Simulation summary

amorphous oxide with a metal composition of In:Ga:Zn = 1:1:4, O atom (neighbours Zn at 1.93 Å (which has 4 O), Zn at 1.95 Å (4 O), Zn at 1.99 Å (4 O), Zn at 2.03 Å (3 O); 2.96 Å from the defect) at an O vacancy (charge 0; the missing O was bonded to 1 In, 1 Ga and 1 Zn; nearest metals In at 1.1 Å, Zn at 1.8 Å, Ga at 2.9 Å, Zn at 3.1 Å and Zn at 3.3 Å)
functional: r2SCAN with a full core hole
remark: such values missed their lab check; a learned potential made the glass
shift in the O K-edge absorption threshold with respect to the same atom without the defect: -0.34 eV
O K-edge XAS centroid shift vs. the same atom in the defect-free structure: -0.03 eV

InGaZnO4 (amorphous, quench rate = 270 K/ps), O atom (neighbours Ga at 1.87 Å (which has 5 O), In at 2.05 Å (5 O), In at 2.14 Å (6 O); 1.94 Å from the defect) at an O vacancy (charge +2; the missing O was bonded to 3 In; nearest metals In at 2.3 Å, In at 2.5 Å, In at 2.7 Å, In at 3.2 Å and Ga at 3.5 Å)
functional: r2SCAN with a full core hole
remark: such values missed their lab check; a learned potential made the glass
shift in the O K-edge absorption threshold with respect to the same atom without the defect: -1.40 eV
O K-edge XAS centroid shift vs. the same atom in the defect-free structure: 0.23 eV